DFT results

NiPdPtFe [I-4m2], (100) surface, 7.6 Å slab / BEEF-vdW / magnetic moment per atom 1.2 Bohr magnetons per atom
MnSrSi [P4/nmm], (100) surface, 5.9 Å slab / DFT (LDA) / magnetic moment per atom 0.6 Bohr magnetons per atom
half-Heusler PtTmSb / DFT (LDA) / magnetic moment per atom 0.5 Bohr magnetons per atom
FeMnBaP2 [I-4m2], (100) surface, 5.7 Å slab / r²SCAN+rVV10 / magnetic moment per atom 1.1 Bohr magnetons per atom
VRuCoGa [F-43m], (110) surface, 6.2 Å film / DFT (LDA) (remark: doubtful) / magnetic moment per atom 0.0 Bohr magnetons per atom
CoMgLi2N2 [R3m] / AM05 (remark: not the ground state) / magnetic moment per atom 0.4 Bohr magnetons per atom
FeCr4Nb5 [P4/mmm], (101) surface, 6.0 Å slab / DFT-PBEsol / magnetic moment per atom 0.6 Bohr magnetons per atom
GaIrRuCr, film with its surfaces parallel to the (110) planes, ≈10 Å thick, Cr → V substitution at the outermost Cr sites / DFT-PBEsol / magnetic moment per atom 0.3 Bohr magnetons per atom
Fe3Ni2 [Pmna], (100) surface, 8.0 Å film / DFT (LDA) / magnetic moment per atom 1.9 Bohr magnetons per atom
MnB4 (manganese tetraboride) [Pnnm] / mBEEF / magnetic moment per atom 0.1 Bohr magnetons per atom
BaMn2Bi2 [I4/mmm], (100) surface, 9.1 Å film / DFT (r2SCAN) (remark: not the ground state) / magnetic moment per atom 1.7 Bohr magnetons per atom
NiPt4Fe4 [I4/mmm] / DFT (LDA) / magnetic moment per atom 1.4 Bohr magnetons per atom
PdV2 [P4/nmm], (100) surface, 7.4 Å slab / DFT (r2SCAN) (remark: doubtful) / magnetic moment per atom 0.5 Bohr magnetons per atom
GaFeMn2 [Fm-3m], (110) surface, 8.2 Å slab / DFT (LDA) / magnetic moment per atom 2.0 Bohr magnetons per atom
CoTeBr [Pmmn], freestanding sheet, 2L / rVV10 / magnetic moment per atom 0.0 Bohr magnetons per atom
VCsSSe2 [P-1], (100) surface, 10.9 Å slab / DFT-PBEsol / magnetic moment per atom 0.1 Bohr magnetons per atom
CuPt2Co [R3m], (11-20) surface, 8.0 Å slab / r²SCAN+rVV10 / magnetic moment per atom 0.7 Bohr magnetons per atom
Ba2TiMnSe6 [P-3m1] / DFT (r2SCAN) (remark: not the ground state) / magnetic moment per atom 0.3 Bohr magnetons per atom
Sc2ZrCo3 [P4/mmm] / DFT (r2SCAN) / magnetic moment per atom 0.2 Bohr magnetons per atom
Co8Mn [I4/mmm], (001) surface, 6.9 Å slab / DFT (r2SCAN) / magnetic moment per atom 2.1 Bohr magnetons per atom
Ni3PdCo [Cm], (010) surface, 6.4 Å slab / hybrid DFT (HSE06) (remark: doubtful: the cells may be in different spin or electronic states, so their differences needn't come from the stated change) / magnetic moment per atom 1.1 Bohr magnetons per atom
Rb2NaMnF6 [I4/mmm], (100) surface, 5.9 Å film / hybrid DFT (HSE06) / magnetic moment per atom 0.4 Bohr magnetons per atom
Ni3Pt2Fe3Mn2 [P4mm] / hybrid DFT (HSE06) (remark: not the ground state) / magnetic moment per atom 2.1 Bohr magnetons per atom
Al4NiCo2Rh [R-3m], (10-10) surface, 5.9 Å slab / DFT (LDA) / magnetic moment per atom 0.0 Bohr magnetons per atom
Ca6VS7O [I4mm] / DFT (r2SCAN) / magnetic moment per atom 0.1 Bohr magnetons per atom
Hf4O, (010) film, about 14 Å thick, with Ti for the outermost Hf / HSE12s / magnetic moment per atom 0.3 Bohr magnetons per atom
PuSi (plutonium monosilicide) [Pnma], (001) surface, 11.2 Å slab / hybrid DFT (HSE06) / magnetic moment per atom 3.0 Bohr magnetons per atom
MnNa2Br2Cl2 [Pmm2] / HLE16 / magnetic moment per atom 0.7 Bohr magnetons per atom
IrMn3Ti2Hf2 [Pmmm] / DFT-PBEsol / magnetic moment per atom 0.1 Bohr magnetons per atom
CoCrV2 [P4/mmm] / DFT (LDA) / magnetic moment per atom 0.0 Bohr magnetons per atom
LaVNiP2 [I-4m2], (100) surface, 7.6 Å film / DFT (r2SCAN) / magnetic moment per atom 0.4 Bohr magnetons per atom
Co11Pb3Si2 [P4/mmm] / hybrid DFT (HSE06) / magnetic moment per atom 1.0 Bohr magnetons per atom